First-principles data

Calculations on the reaction O-H* + GeH4 → O-GeH3* + H2 on a-SiO2 (4.1 OH/nm²) (surface cell area 1.45 nm²) with ωB97M-V//r2SCAN+rVV10 (remark: r2SCAN+rVV10 missed its lab check on barriers; one patch of a glass that a learned potential made; the slab has a lower form) yield a saddle-point energy relative to the isolated reactants of 1.44 eV.